Calculated properties

PBEsol predicts that a Mo atom occupying a Nb lattice site in KNbF₆ (P4₂/mcm) (1 of 4 replaced) has a net magnetic moment of the simulation cell (spin only) of 1 μB and a maximum spin magnetic moment on a single atom of 0.811 μB. PBEsol gives ordered Sn₀.₅Ge₀.₅O₂ (P4̄2₁m) an average volume per atom of 10.8 Å³/atom.